First-principles data

Q: What does DFT (PBEsol) give for Ta6InSb (Pm-3)?
A: The magnetic moment per atom is 0.00 μB/atom.

Task: estimate the DFT (PBEsol) result for orthorhombic ScRhAl2 (Cmcm).
Answer: magnetic moment per atom 0.00 μB/atom